{"compound": "Al2WO6", "space_group": "Pbcn", "method": "r²SCAN+U", "enthalpy of formation [eV per atom]": -2.8}
{"compound": "La4Ti2ReO12", "space_group": "#148", "method": "r²SCAN+U", "enthalpy of formation [eV per atom]": -3.4}
{"compound": "Ga2C", "space_group": "P-1", "method": "r²SCAN", "enthalpy of formation [eV per atom]": 0.0}
{"compound": "V2Mn2C3", "space_group": "#166", "method": "GGA-PBEsol", "enthalpy of formation [eV per atom]": -0.3}
{"compound": "Hf2O3Se", "space_group": "#2", "method": "r²SCAN+rVV10", "enthalpy of formation [eV per atom]": -3.2}
{"compound": "HgIn2GeAs4", "space_group": "#121", "method": "HSEsol", "enthalpy of formation [eV per atom]": -0.2}
{"compound": "NiFeAl2S5", "space_group": "#186", "method": "r²SCAN+rVV10", "enthalpy of formation [eV per atom]": -0.9}
{"compound": "Fe2Ga2Ge3", "space_group": "#139", "method": "r²SCAN", "enthalpy of formation [eV per atom]": 0.3}